{"formula": "SrTe2(100) surface", "sg": "No. 140", "case": "6.9 Å film", "xc": "hybrid DFT (HSE06)", "ionization potential [eV]": 5.67}
{"formula": "Sr2Ag4ZnSn3", "sg": "No. 21", "xc": "DFT-PBEsol", "density of electronic states g(E) within roughly 0.4 eV on either side of the Fermi level [states/eV per atom]": 0.447}
{"formula": "CoTeI", "sg": "No. 11", "case": "2D form, 2 layers", "xc": "DFT (LDA)", "electron affinity (EA) [eV]": 4.52}
{"formula": "Ru2Sn3Pb", "sg": "No. 42", "xc": "SevenNet-l3i5 (machine-learned potential)", "V/N [Å3/atom]": 20.9}
{"formula": "fluorite NpO2", "xc": "HSEsol", "magnetization M [μB/atom]": 1.00}
{"formula": "Rb2SiH5F(100) surface", "sg": "No. 107", "case": "8.6 Å film", "xc": "DFT (r2SCAN)", "ionization potential [eV]": 4.55}
{"formula": "IrAl3", "sg": "Pnma", "xc": "DFT (LDA)", "remark": "doubtful: it includes the strain energy of another functional's geometry", "formation energy per atom [eV per atom]": -0.68}
{"formula": "Rb2KInF6", "sg": "I4/m", "case": "Ge substituting for In, 1 in 4", "xc": "DFT (r2SCAN)", "substitution energy E_sub [eV]": 2.60}
{"formula": "CoPt2Pd2", "sg": "No. 139", "xc": "DFT-PBEsol", "lowest zone-center optical phonon frequency (negative if imaginary) [1/cm]": 77.04}
{"formula": "ordered Sr0.5Ca0.5Ag(110) surface", "sg": "No. 123", "case": "10.6 Å film", "xc": "PET-MAD-S 1.6 (machine-learned potential)", "surface energy [J/m^2]": 0.58}
{"formula": "Zr4ZnO2", "sg": "No. 11", "case": "point defect v_Zr⁰ (16-fold site), 28-atom cell", "xc": "DFT (r2SCAN)", "density of electronic states g(E) within roughly 0.4 eV on either side of the Fermi level [states/eV per atom]": 0.444}
{"formula": "RhIn3", "sg": "No. 62", "xc": "optPBE-vdW", "V/N [Å3/atom]": 21.7}